When C on O's site next to C on O's site in monoclinic ZrO2 (P21/c) (charge +1, at a 3-fold site of O, C1 symmetry, atom: the other of the defect's two C, with 1 C and 3 Zr as neighbours) is calculated with DFT (r2SCAN), the Einstein frequency along the stiffest axis (all other atoms fixed) is 1203 1/cm, the second-highest vibrational wavenumber from the single-atom partial Hessian (all other atoms frozen) is 439 1/cm and the lowest vibrational wavenumber from the single-atom partial Hessian (all other atoms frozen) is 403 1/cm.

We ran DFT (r2SCAN) on the N_i–Sc_Al complex in AlN (charge +1, Cs symmetry, atom: the defect's N, with 1 N, 1 Al and 1 Sc as neighbours) and found that its Einstein frequency along the stiffest axis (all other atoms fixed) is 1207 1/cm, its second-highest vibrational wavenumber from the single-atom partial Hessian (all other atoms frozen) is 520 1/cm and its lowest vibrational wavenumber from the single-atom partial Hessian (all other atoms frozen) is 162 1/cm.